Simulation summary

crystal & functional & remark & diffuson thermal conductivity (Allen-Feldman) at 300 K [W m⁻¹ K⁻¹] & thermal diffusivity α at 300 K [mm²/s] \\
\hline
Ge$_{28}$In$_{18}$Se$_{54}$ glass & r²SCAN+rVV10 & a learned potential made the glass; this method failed its lab check; its conductivities tend to be low & 0.204 & 0.139 \\
77.3ZrO$_{2}$-12.3Ta$_{2}$O$_{5}$-10.4La$_{2}$O$_{3}$ glass (mol%) & r²SCAN+rVV10 & a learned potential made the glass; this method failed its lab check; its conductivities tend to be low & 0.864 & 0.363 \\
C$_{61}$Si$_{39}$ glass (density 2.719 g/cm³) & r²SCAN+rVV10 & a learned potential made the glass; this method failed its lab check; its conductivities tend to be low & 1.27 & 0.613 \\
56HfO$_{2}$-44TiO$_{2}$ glass (mol%) & r²SCAN+rVV10 & a learned potential made the glass; this method failed its lab check; its conductivities tend to be low & 0.888 & 0.344 \\
77Ta$_{2}$O$_{5}$-23La$_{2}$O$_{3}$ glass (mol%) & r²SCAN+rVV10 & a learned potential made the glass; this method failed its lab check; its conductivities tend to be low & 0.658 & 0.300 \\
amorphous P15Si5Te50S30 & r²SCAN+rVV10 & a learned potential made the glass; the alloy has partly unmixed; this method failed its lab check; its conductivities tend to be low & 0.141 & 0.117 \\
56HfO$_{2}$-39ZrO$_{2}$-5TiO$_{2}$ glass (mol%) & r²SCAN+rVV10 & a learned potential made the glass; this method failed its lab check; its conductivities tend to be low & 0.890 & 0.351 \\
Ge$_{34}$Te$_{66}$ glass & r²SCAN+rVV10 & a learned potential made the glass; this method failed its lab check; its conductivities tend to be low & 0.140 & 0.115 \\
32.6In$_{2}$O$_{3}$-48.5SnO$_{2}$-18.9Al$_{2}$O$_{3}$ glass (mol%) & r²SCAN+rVV10 & a learned potential made the glass; this method failed its lab check; its conductivities tend to be low & 0.795 & 0.322 \\
40.8In$_{2}$O$_{3}$-59.2SnO$_{2}$ glass (mol%) & r²SCAN+rVV10 & a learned potential made the glass; this method failed its lab check; its conductivities tend to be low & 0.793 & 0.321 \\
amorphous Si95Zr5 oxynitride with 40% N & r²SCAN+rVV10 & a learned potential made the glass; the cells have voids; this method failed its lab check; its conductivities tend to be low & 0.925 & 0.518 \\
50.4La$_{2}$O$_{3}$-34.6MgO-15HfO$_{2}$ glass (mol%) & r²SCAN+rVV10 & a learned potential made the glass; this method failed its lab check; its conductivities tend to be low & 0.776 & 0.349 \\